First-principles data

Ta3Te4 in C2/m / DFT-PBE / DOS within ~0.2 eV of E_F 0.509 states/eV per atom
CoFe in Amm2, -1.5% uniaxial strain along [001] / DFT-PBEsol / DOS within ~0.2 eV of E_F 0.901 states/eV per atom / DOS spin polarization near E_F -62.39 % / largest atomic spin magnetic moment 2.708 Bohr magnetons; vs measured: unstrained Fe0.5Co0.5 (alloy): ordered moment = 2.9 μB (for Fe, neutron diffraction)